GaNi4N (space group Cmmm, No. 65) by r²SCAN -> incompressibility 199 GPa
Bi5As11O23 (space group P1, No. 1) by r2SCAN+rVV10 -> incompressibility 28 GPa
HoLiTe2 (space group Fd-3m, No. 227) by r2SCAN+rVV10 -> incompressibility 38 GPa
K4Ge3Si20 (space group Pm-3n) by r²SCAN -> incompressibility 75 GPa